Simulation summary

orthorhombic AgBi3O4Br2(110) surface (Amm2), thickness t = 7.8 Å by HSE12 → electron affinity 2.92 eV
orthorhombic KZrF5(001) surface (Immm), thickness t = 13.7 Å by vdW-DF2 → electron affinity 3.77 eV
orthorhombic YCuO3(100) surface (Pnma), thickness t = 9.3 Å by hybrid DFT (HSE06) → electron affinity 5.08 eV
SiBiTe3 (R-3), sheet, 1 layer by DFT (r2SCAN) → electron affinity 3.77 eV
YHBrI, sheet by DFT (LDA) (remark: doubtful) → electron affinity 2.96 eV
tetragonal Sr2AlBiO6(100) surface (I4/m), thickness t = 11.1 Å by HISS → electron affinity 4.87 eV
rhombohedral InBiTe2(11-20) surface (R-3m), thickness t = 9.0 Å by DFT (LDA) → electron affinity 4.16 eV
trigonal CsCdTlCl6(11-20) surface (P312), thickness t = 13.6 Å by SCAN+rVV10 → electron affinity 5.12 eV
monoclinic HgZn2SSe2(010) surface (Cm), thickness t = 4.0 Å by r2SCAN+D4+SOC → electron affinity 3.67 eV
SrCuSF (P4/nmm), (100) surface, 17.5 Å film by HISS → electron affinity 1.63 eV
AgCdInS3 (Cm), (010) surface, 6.1 Å film by DFT (LDA) → electron affinity 4.70 eV
orthorhombic Ga2BN3(100) surface (Imm2), thickness t = 4.4 Å by HSE12s → electron affinity 3.74 eV
chloromagnesite (magnesium chloride), sheet, number of layers: 4 by HSE06+D3 → electron affinity 1.91 eV
triclinic BaI4(100) surface (P-1), thickness t = 11.5 Å by hybrid DFT (HSE06) → electron affinity 4.36 eV
monoclinic Cs2PaF7(001) surface (C2/c), thickness t = 13.9 Å by hybrid DFT (HSE06) (remark: doubtful: this method may have relaxed the cell to another structure than the given one) → electron affinity 2.40 eV
monoclinic Sr2ZnPAs(100) surface (P21/m), thickness t = 14.1 Å by r2SCAN+rVV10 → electron affinity 2.36 eV